crystal & space group & system & method & remark & phonon thermal conductivity (κ$_{ph}$) [W/(m·K)] & κ$_{lat}$ without phonon-isotope scattering [W/(m·K)] & lattice thermal conductivity at a grain size of 100 nm [W/(m·K)] & lattice thermal diffusivity [mm²/s] & constant-volume heat capacity [MJ/(m³ K)] & mode-heat-capacity-weighted average anharmonic linewidth as a percentage of frequency \\
\hline
AgGe$_{2}$As$_{3}$ & Cc & 300 K & DFT-r2SCAN & metallic, and in good metals electrons carry most of the heat; the lattice part leaves out scattering by electrons, so may be too high & 4.0 & 4.0 & 2.1 & 2.4 & 1.64 & 1.6 \\